With r2SCAN+D3(BJ), we obtain for K₂RuOsO₂Cl₈ [P-1] a calculated energy gap of 0.00 eV.